Calculated properties

Q: What does SevenNet-l3i5 (machine-learned potential) give for rhombohedral Sn$_{7}$S$_{2}$SeTe$_{4}$ (space group R3m)?
A: The bulk elastic modulus is 34 GPa.

Q: What does DFT-PBEsol give for HfRh4In2Si (space group P4/mmm)?
A: The bulk elastic modulus is 199 GPa.

Task: estimate the r2SCAN+D3(BJ) result for triclinic C$_{6}$H$_{5}$IN$_{2}$ (space group P$\bar{1}$).
Answer: bulk elastic modulus 7 GPa

Task: estimate the DFT-PBEsol result for MnFe3Pt12 (space group Im-3m) (remark: not the ground state).
Answer: bulk elastic modulus 254 GPa

Task: estimate the DFT-r2SCAN result for orthorhombic TaCo$_{2}$B$_{4}$ (space group Immm).
Answer: bulk elastic modulus 313 GPa

Task: estimate the GFN1-xTB (tight binding) result for monoclinic ordered Ga$_{0.4}$Al$_{0.6}$As (space group Cm).
Answer: bulk elastic modulus 62 GPa

Task: estimate the SevenNet-l3i5 (machine-learned potential) result for rhombohedral Cu$_{2}$Sc$_{3}$AlO$_{8}$ (space group R$\bar{3}$m).
Answer: bulk elastic modulus 128 GPa

Task: estimate the DFT-PBEsol result for orthorhombic Nb$_{2}$TaVGe$_{2}$ (space group Immm).
Answer: bulk elastic modulus 194 GPa

Task: estimate the DFT-PBEsol result for CoGe4 (space group P3121) (on the lattice of RuGe4).
Answer: bulk elastic modulus 72 GPa

Q: What does DFT-r2SCAN give for tetragonal Co$_{5}$Mo$_{3}$ (space group P4/mmm) (remark: not the ground state)?
A: The bulk elastic modulus is 219 GPa.

Task: estimate the DFT-HSE06 result for SrLaRu2Si2 (space group P4mm).
Answer: bulk elastic modulus 44 GPa

Task: estimate the EAM (force field) result for tetragonal Pd$_{2}$Co$_{3}$Pt$_{2}$Ni (space group I$\bar{4}$m2).
Answer: bulk elastic modulus 217 GPa

Task: estimate the SevenNet-0 (machine-learned potential) result for Ba2C2I (space group C2/c) (remark: doubtful: it relaxed to a cell whose proportions differ from the given one's by over 8%).
Answer: bulk elastic modulus 26 GPa

Q: What does SevenNet-0 (machine-learned potential) give for rhombohedral CdZn$_{3}$SnO$_{6}$ (space group R3m)?
A: The bulk elastic modulus is 129 GPa.

Task: estimate the DFT-r2SCAN result for tetragonal Ca$_{4}$PS$_{2}$Cl (space group I4/mmm).
Answer: bulk elastic modulus 53 GPa

Task: estimate the PET-OMat-S (machine-learned potential) result for IrNi4CuAl4 (space group Cm).
Answer: bulk elastic modulus 170 GPa